First-principles data

barium titanate (BaTiO$_3$) (#221), lattice parameters set to SrTiO$_3$ values; GGA-PBE; electron effective mass m*: 0.57 m_0; vs lab value: BaTiO3 (P4mm): electron mass = 6.5 m_e (n-type)
ordered In$_{0.5}$GaAl$_{0.5}$O$_3$ (#8), -2% [001] uniaxial strain; GGA-PBE; electron effective mass m*: 0.25 m_0
PbMgFeH$_6$ (#216); r²SCAN; electron effective mass m*: 0.85 m_0
MgCdZn2Si2O8 (C2); SCAN; electron effective mass m*: 0.36 m_0
ordered HfSe$_{1.5}$S$_{0.5}$, two-dimensional (2D) nanosheet, uniaxial strain ε$_{xx}$ = -0.8%, x ∥ shortest lattice vector; revTPSS; electron effective mass m*: 0.32 m_0
PbMg$_2$Se$_3$ (#164); GGA-PBEsol; electron effective mass m*: 0.26 m_0
ordered Mo$_{0.25}$W$_{0.75}$S$_2$ (#44), -3% biaxial strain parallel to (010); PBE+D3(BJ) (remark: doubtful); electron effective mass m*: 0.44 m_0
Cs2CaH2Cl2 (P4/mmm); PBE+D3(BJ); electron effective mass m*: 1.10 m_0
ordered MgSn$_{0.5}$Ge$_{0.5}$O$_3$ (#146), -1% [11$\bar{2}$0] uniaxial strain; revPBE+D3; electron effective mass m*: 0.31 m_0
Ga2PAs (Pmn21), +2% biaxial strain in the (001) plane, other dimensions held; PBEsol+D3; electron effective mass m*: 0.05 m_0
Zn2Sn2P3As (C2), +1% biaxial strain in the (010) plane; GGA-PBEsol; electron effective mass m*: 0.05 m_0
BaAlSiH (#156), -1% biaxial strain parallel to (0001); rSCAN; electron effective mass m*: 0.30 m_0
MgCdTe2 (P3m1), +3% shear strain between [1-100] and [0001]; GGA-PBE; electron effective mass m*: 0.11 m_0
Zn3SiGe2N6 (C2/m); r²SCAN (remark: doubtful); electron effective mass m*: 0.37 m_0
ordered Hf$_{0.25}$Zr$_{0.5}$Ti$_{0.25}$O$_2$ (#3), shear strain of +1.5% between the [010] and [001] directions; r²SCAN; electron effective mass m*: 0.94 m_0
ordered GeS$_{0.25}$Se$_{1.75}$ (#5); DFT-LDA; electron effective mass m*: 0.43 m_0